Simulation summary

a Ga dangling bond (backed by three N) with Si in place of the Ga near the interface of SiO2 on the polar faces of Al0.25Ga0.75N, 0.5 Å into the Al0.25Ga0.75N from interface 1, the metal face, (0001), of Al0.25Ga0.75N against SiO2 by HSE06 (remark: one site in one model; one charge is only metastable; the defect moves or rebonds away from this site; the carrier is trapped on other atoms nearby; this method missed its lab check) -> -1/-2 CTL relative to the Al0.25Ga0.75N VBM 4.03 eV
Al vacancy close to the Si3N4/Al0.25Ga0.75N interface for the two polar orientations of Al0.25Ga0.75N, 3.9-Å depth in Al0.25Ga0.75N relative to interface 2, (000-1) (N-polar) Al0.25Ga0.75N face adjoining Si3N4, bonded to 4 N atoms by HSE06 (remark: one site in one model; this method missed its lab check) -> +1/0 CTL relative to the Al0.25Ga0.75N VBM 1.07 eV, E_C − E_t (+1/0, Al0.25Ga0.75N) 2.65 eV, (+1/0) charge transition level above the VBM of amorphous Si3N4 0.64 eV, CTL (+1/0) depth below the a-Si3N4 CBM 3.80 eV, 0/-1 CTL relative to the Al0.25Ga0.75N VBM 1.58 eV, E_C − E_t (0/-1, Al0.25Ga0.75N) 2.14 eV